DFT results

Crystal  System  Theory  Remark  Result
β-Si$_3$N$_4$ (0001) facet functionalized with NH$_2$ at 6.0/nm² and NH at 6.0/nm²  surface N atom (bonded to H and Si, and to Si of the adsorbate; donating an H bond to N; level with the adsorbate-free surface's top heavy atom) beside the adsorbed product of the step N-H* + SiH2Cl2 → N-SiH2Cl* + HCl, coverage 0.67 per nm²  HSE06 ΔSCF on r2SCAN+rVV10 geometries  its lab check passed, but had no case like this; the product may have lower forms  N 1s core ionization energy (relative to the vacuum level of the surface with no adsorbate, calibrated using one experimental peak) 401.67 eV; ΔBE(N 1s) vs. the substrate peak 1.23 eV
Si(100)-(2×1), with one H on each dimer atom  N atom (in C6H18N3Ti; bonded to 2 C and Ti; one of 3 alike) of the adsorbed product of the step Si-H* + Ti(NMe2)4 → Si-Ti(NMe2)3* + HNMe2, coverage 0.85 per nm²  PBEsol ΔSCF on r2SCAN+rVV10 geometries  its lab check passed, but had no case like this; the product may have lower forms  N 1s core ionization energy (relative to the vacuum level of the surface with no adsorbate, calibrated using one experimental peak) 403.13 eV
α-cristobalite SiO2(101) with 4.9 single silanols per nm²  N atom (in C6H19GaN3; bonded to H, 2 C and Ga; donating an H bond to O) of reacted Ga(NMe2)3 (turned into C6H19GaN3 (with H from the slab, on O)), coverage 0.61 per nm²  PBEsol ΔSCF on r2SCAN+rVV10 geometries  its lab check passed, but had no case like this; other products may be lower  N 1s core ionization energy (relative to the vacuum level of the surface with no adsorbate, calibrated using one experimental peak) 406.41 eV
amorphous HfO$_2$ with 6.7 OH groups/nm²  N atom (bonded to 2 C and Zr, and to Hf of the surface) of intact adsorbed ZrCp(NMe2)3, coverage 0.84 per nm²  PBEsol ΔSCF on r2SCAN+rVV10 geometries  its lab check passed, but had no case like this; one small patch, and a learned potential made the glass; a bond of the surface opens  N 1s core ionization energy (relative to the vacuum level of the surface with no adsorbate, calibrated using one experimental peak) 402.69 eV